First-principles data

amorphous HfO2 with 6.7 OH per nm², then modified (added HCl: 3.3 per nm²), recoil ejection of HfCl(OH2) from the surface, kick along the outward normal to the group fragment of 1 Hf, 1 Cl, 1 O and 2 H as a whole, which has 5 Hf-O bonds to the surface and whose Hf lies 2.37 Å below the highest atom, 1.19 nm² cell at 0 K, one trajectory after a recoil of 11.6 eV, the departing fragment being the kicked atoms with any ligands that hung on them, less any that have broken away; r²SCAN molecular dynamics (remark: may be off, as the trajectory didn't conserve energy well; a learned potential made the glass); decelerating force on the departing fragment at 17.8 fs: 6.12 eV/Å; decelerating force on the departing fragment at 37.3 fs: 6.74 eV/Å; decelerating force on the departing fragment at 61.3 fs: 3.80 eV/Å; decelerating force on the departing fragment at 94.3 fs: 3.34 eV/Å; decelerating force on the departing fragment at 140.8 fs: 0.68 eV/Å; decelerating force on the departing fragment at 206.8 fs: -0.70 eV/Å